DFT results

- gas-phase reaction TaCl(NMe2)4 → TaCl(NMe2)3 + NMe2: a collision-limit estimate on ωB97M-V//PBE0-D3(BJ) (remark: not checked against measurements) log10 of an upper bound on the high-pressure rate constant in s⁻¹ (200 °C) -11.5, log10 of an upper bound on the high-pressure rate constant in s⁻¹ (300 °C) -6.0, log10 of an upper bound on the high-pressure rate constant in s⁻¹ (400 °C) -2.2
- bromellite (beryllium monoxide), Ge_Be, net charge +2 per defect, number density 1 x 10^20/cm^3, scattering by free charge carriers excluded: PBEsol (partly with r2SCAN force constants) + T-matrix and Boltzmann transport (remark: the same calculation in r2SCAN missed its lab check on dopants that give free carriers) mean phonon-defect scattering rate from the mass change alone (3 THz) 4.8 ns⁻¹, mean phonon-defect scattering rate from the mass change alone (4 THz) 30 ns⁻¹, mean phonon-defect scattering rate from the mass change alone (6 THz) 350 ns⁻¹, mean phonon-defect scattering rate from the mass change alone (8 THz) 87 ns⁻¹, mean phonon-defect scattering rate from the mass change alone (12 THz) 56 ns⁻¹, mean phonon-defect scattering rate from the mass change alone (16 THz) 74 ns⁻¹
- isolated system of one neutral magnesium atom and one neutral tellurium atom, energies in the center-of-mass system, classical scattering by the repulsive branch of the lowest state identified: scalar-relativistic r2SCAN (remark: not checked against measurements; the basis may hold a barely bound electron too tightly) momentum-transfer cross section (at 3000 eV) 0.544 Å²
- In2O3 with an amorphous structure, O atom (of a hydroxyl; neighbours In at 2.23 Å (which has 6 O), In at 2.28 Å (6 O), In at 2.29 Å (6 O); H at 0.986 Å; 0.99 Å from the defect) at interstitial H (charge +1; as a hydroxyl; nearest metals In at 2.9 Å, In at 2.9 Å, In at 2.9 Å, In at 3.1 Å and In at 3.1 Å): DFT (r2SCAN) (remark: such values missed their lab check; a learned potential made the glass) quadrupole coupling C_Q of ¹⁷O -5.37 MHz, field-gradient asymmetry η 0.26
- the gas-phase dissociative ionization e⁻ + HfOI2 → HfOI + I⁺ + 2 e⁻: r2SCAN-D4//ωB97X-D3(BJ) (remark: not checked against measurements; includes a large, rough spin-orbit shift) thermochemical threshold energy at 0 K 13.97 eV
- bare Si(100), with buckled dimers (p(2×2)) versus dried amorphous SiO2, with strained, exposed Si and 1.4 free OH per nm², initial uptake of B2H6 with no inhibitor, at 10 Pa precursor: transition-state theory on r2SCAN+rVV10 (no better than guessing on published processes) (remark: this method missed its lab check on sticking probabilities; first steps on ideal surfaces, not a film's selectivity; one patch of a glass that a learned potential made; the limits are for a further step that takes 1 s or no time; the slab has a lower form; this approach missed its lab check on selectivity; uptake on bare Si may be too low) lower limit of log10 of the uptake rate on bare Si over that on dried SiO2 (500 °C) 1.3, lower limit of log10 of the uptake rate on bare Si over that on dried SiO2 (600 °C) -0.4, upper limit of log10 of the uptake rate on bare Si over that on dried SiO2 (500 °C) 5.6, upper limit of log10 of the uptake rate on bare Si over that on dried SiO2 (600 °C) 5.9
- InGaZnO4 with an amorphous structure, In atom (with a share of the trapped electrons; neighbours O at 2.16, 2.35, 2.35 and 2.64 Å; nearest metal Ga at 3.28 Å; 3.98 Å from the defect) at interstitial H (charge -1; as a hydroxyl; nearest metals In at 2.4 Å, Zn at 2.5 Å, Ga at 2.6 Å, Zn at 2.9 Å and In at 3.0 Å): DFT (r2SCAN) (remark: such values missed their lab check, which had only other elements; a learned potential made the glass; the structure isn't a minimum in HSE06; it may ionize in a larger cell; metals trap two of the electrons, and in HSE06 such forms are almost never as stable as charge +1) quadrupole coupling C_Q of ¹¹⁵In -188 MHz, field-gradient asymmetry η 0.53
- gas-phase reaction HfCp2Cl2 + cyclo[NHSiH2NHSiH2] → Hf(cyclo[NSiH2NHSiH2])Cp2Cl + HCl, second reactant: a molecular model of a silazane ring of two Si; surface modeled: silicon nitride: PBE0-D3(BJ)//ωB97X-D3(BJ) (remark: not checked against measurements; the saddle lies below the separated products; a structure keeps a stray imaginary mode) activation enthalpy at 298 K (from separated reactants, singlet path) 20.5 kJ/mol
- Ti-site co-substituted BaTiO3 perovskite (1 Y + 1 Nb, 8-f.u. cell), most favorable arrangement found, cell and ions relaxed, space group Cm (No. 8), referred to pseudo-cubic axes a ≤ b ≤ c: DFT-PBEsol (remark: not checked against measurements; the cell is polar, so this may be a frozen ferroelectric's response; includes local shifts around the defects) ionic polarization from formal charges 25.8 μC/cm²
- the gas-phase dissociative ionization e⁻ + IrOBr → IrBr⁺ + O + 2 e⁻: ωB97M-V//ωB97X-D3(BJ) (remark: not checked against measurements; unsure, as CCSD(T) disagrees) thermochemical threshold energy at 0 K 13.71 eV
- orthorhombic MoPt2 (space group Immm, No. 71), single-crystalline, (010) top surface, I ∥ [100], specularity parameter p = 0 at all surfaces: PBEsol + a Boltzmann size-effect model (remark: not checked against measurements; its bulk resistivity comes from a calculation that missed its lab check; the lattice has imaginary phonons at 295 K in one or more functionals) thin-film resistivity at 295 K (5 nm thick) 12.7 μΩ cm, thin-film resistivity at 295 K (10 nm thick) 10.5 μΩ cm, thin-film resistivity at 295 K (20 nm thick) 9.40 μΩ cm
- amorphous multicomponent oxide with In, Ga and Zn cations in a mole ratio of 2:2:1, In atom (bonded to 6 O at 2.10 to 2.41 Å), defect-free, melt-quenched sample 8: HSE06 on r2SCAN geometries (remark: such values missed their lab check, which had only other elements; a learned potential made the glass; the sign means little, as η is near 1) quadrupole coupling C_Q of ¹¹⁵In -145 MHz
- the reaction SiBr2Cl* → SiBrCl* + Br* on Si-terminated ZrSi2(021) (axes c < a < b): rev-vdW-DF2 (remark: this method missed its lab check) activation barrier from the adsorbed reactant 0.09 eV
- O vacancy in the vicinity of the a-InGaZnO4/a-Al2O3 interface, distance from interface 2 into the amorphous Al2O3: 2.0 Å: HISS (remark: one site in one model; one charge is only metastable; a lower structure may be missing; the same calculation in HSE06 missed its lab check) transition level above valence band of amorphous InGaZnO4 (+2/+1) 5.49 eV, transition level above valence band of amorphous InGaZnO4 (+2/0) 4.53 eV
- amorphous In-Ga mixed oxide with a molar In-to-Ga ratio of 3:1, Ga atom (bonded to 4 O; 3.91 Å from the defect) at an O vacancy holding one H (charge +1; as H on metal; the missing O was bonded to 1 In and 2 Ga; nearest metals Ga at 2.1 Å, In at 2.3 Å, Ga at 2.7 Å, Ga at 3.3 Å and In at 3.5 Å): DFT (r2SCAN) (remark: not checked against measurements; a learned potential made the glass; without the cell's charged background, about 0.2 eV higher per unit of positive charge; with the core hole its sign may differ) initial-state Ga 1s binding-energy shift (relative to its element's mean in the defect-free film) 0.51 eV, initial-state Ga 1s binding-energy shift (relative to the same atom without the defect) -0.06 eV
- PF/Pt(111): rev-vdW-DF2 (remark: this method missed its lab check) formation energy (against HF(g), PH3(g) and H2(g)) -2.75 eV
- amorphous La2Si2O7, reaction Si-O + H2O → Si-OH + H-O of one molecule with one Si-O bond, at one 1.59 Å bond picked for a low transition state, with the attacked Si bonded to 4 O, and the leaving O to 1 Si and 2 La at angles of 105° and 141° to the bond: PBE0-D3(BJ) on r2SCAN+rVV10 geometries (remark: barely checked against measurements; a learned potential made the glass; other bonds change too; probably about 0.2 eV too low, to judge by coupled cluster on molecules; the search is unsure in glasses with a metal; the attacked bond doesn't fully break; a higher saddle may lie on the way) transition-state energy (relative to the free gas and the empty glass) 0.18 eV
- 6-cation-layer free-standing (10-10) slab of hexagonal wurtzite ZnO (P63mc), 2×1 cell, with 1 × (3 O replaced by 2 N) on each face per 34 Å² cell: one-shot HSE06 on r2SCAN+rVV10 orbitals and geometries (remark: this method missed its lab check; the k-mesh can miss a band edge) ionisation energy (from the bulk band edge, mean of both faces) 6.74 eV
- bare WC(0001), ending in W, reaction MoCl5 → MoCl4* + Cl* at a full inhibitor layer of aniline (bound by aniline → C6H6N* + ½ H2; 3.4 per nm²), 0.88 nm² surface unit cell: optB88-vdW//r2SCAN+rVV10 (remark: not checked against measurements; other bonds change too) reaction energy (from the separated reactants to the adsorbed products) -4.20 eV
- clean cobalt (0001) surface, ordered monolayer of the sulfonic acid C12H26O3S (R-SO3H → RSO3* + ½ H2, R = dodecyl), packing density 4.76 molecules/nm², 1 per supercell: rev-vdW-DF2 (remark: not checked against measurements; uncertain by about 0.2 μB) change in the ferromagnetic slab's spin moment on coating 0.0 μB per molecule
- a-Al2O3 (7.2 OH/nm²), band of the Al-O stretch of OH bonded to Al (mixed with the motion of the slab's own bonds; one mode per cell) at the reacting site before the step O-H* + SiMe3(NMe2) → O-SiMe3* + HNMe2, 1.1 nm² supercell: DFT-PBEsol (remark: one small patch, and a learned potential made the glass) mean length of the stretching bonds 1.726 Å
- reaction of WCl5 with Si2H6 to form W(SiH3)Cl4 and SiH3Cl in the gas phase: PBE0-D3(BJ)//ωB97X-D3(BJ) (remark: not checked against measurements; strong spin-orbit coupling is left out) reaction enthalpy at 298 K -12.4 kJ/mol
- HfO2 (space group Pca21), N on O's site next to interstitial H, in its lowest form at each charge: DFT (r2SCAN) (remark: not checked against measurements) relaxation volume (charge 0) 2.5 Å³, slope of the formation energy with tensile biaxial strain in the (001) plane (charge 0) -50 meV/%, slope of the formation energy with tensile strain under uniaxial stress along [100] (charge 0) -16 meV/%
- Mo_i in a-C:H with 36 at.% H, q = 0, ensemble mean over amorphous models, lowest-energy site in each: DFT (r2SCAN) (remark: this method missed its lab check; the glass is a bond-switching model; an electronic state is unsure) distance from Mo to its nearest atom 1.92 Å
- MoCl + Br⁺ + 2e⁻ channel in the electron ionization of gas-phase MoClBr: ωB97M-V//ωB97X-D3(BJ) (remark: not checked against measurements) thermochemical threshold energy at 0 K 14.97 eV
- amorphous multicomponent oxide with In, Ga and Zn cations in a mole ratio of 3:1:2, O atom (bonded to 3 In and 1 Zn at 2.06 to 2.34 Å), defect-free, melt-quenched sample 3: LAK on r2SCAN geometries (remark: such values missed their lab check; a learned potential made the glass) quadrupole coupling C_Q of ¹⁷O -1.73 MHz
- α-quartz SiO2 (space group P3221), Au on Si's site, charge -2, spin 1/2, about C1 symmetry, nucleus: O with 1 Si at 1.56 Å and 1 Au at 2.22 Å, 2.22 Å from the atom with the most spin: PBEsol on HSE06 geometries (remark: the sign means little, as η is near 1) quadrupole coupling eQVzz/h of ¹⁷O -4.00 MHz
- gaseous Zr(OiPr), name: isopropoxozirconium: ωB97M-V//ωB97X-D3(BJ) Zr 5s share of the orbital emptied by vertical ionization 87 %, Zr 4d share of the orbital emptied by vertical ionization 9 %, share of the orbital emptied by vertical ionization that lies outside the free atoms' occupied shells 4 %, root-mean-square radius of the orbital emptied by vertical ionization 2.1 Å
- pristine W(110), reaction Hf(NEtMe)4 → C12H31HfN4* + H* (by C-H scission; Hf(NEtMe)4 = tetrakis(ethylmethylamido)hafnium) at a full inhibitor layer of acetic acid (bound by AcOH → C2H3O2* + ½ H2; 7.4 per nm²), less one molecule per cell,, 1.48 nm² surface unit cell, gas-phase pressure of 10 Pa: transition-state theory on optB88-vdW//r2SCAN+rVV10 (remark: not checked against measurements; an unconfirmed saddle; with estimated vibrations) Arrhenius activation energy of the reaction from the adsorbed state (250 °C) 1.88 eV, log10 of the rate constant of the reaction from the adsorbed state in s⁻¹ (250 °C) -8.7, log10 of the reverse rate constant in s⁻¹ (250 °C) 9.0, log10 of the reaction probability per collision (250 °C) -22.7
- single silicon adatom on the silicon-terminated (211) face of CuAl2-structured Ta2Si, surface reconstructed within the as-cleaved cell, lowest-energy structure found: RPBE (remark: not checked against measurements; this form of the face wouldn't be stable in equilibrium) effective formation energy (against the bulk, stoichiometric crystal at 300 °C) -0.22 eV
- the aqueous cleavage of the Si-N bond of Si(NH2)2F-NHSiH3 (a cluster model of silicon nitride) by HF, 4 further explicit waters, etchant at 1 mol/L, associative path: ωB97M-V/SMD//B3LYP-D4 (remark: this method missed its lab check) Gibbs energy of the third intermediate relative to the separated reactants (adduct, 25 °C) -80.1 kJ/mol, Gibbs energy of the fourth intermediate relative to the separated reactants (adduct, 25 °C) -39.0 kJ/mol, Gibbs energy of the fifth intermediate relative to the separated reactants (adduct, 25 °C) -43.6 kJ/mol, Gibbs energy of the sixth transition state relative to the separated reactants (Si-N breaks, 25 °C) -36.1 kJ/mol, Gibbs energy of the product complex relative to the separated reactants (25 °C) -73.5 kJ/mol
- the reaction MoBr* + H* → Mo* + HBr* on Mo(321): harmonic transition-state theory on RPBE//rev-vdW-DF2 (remark: no saddle, and the path may rise further) log10 of the forward rate constant in s⁻¹ (200 °C, per site at unit coverages) -15.1, log10 of the forward rate constant in s⁻¹ (300 °C, per site at unit coverages) -10.0, log10 of the forward rate constant in s⁻¹ (400 °C, per site at unit coverages) -6.4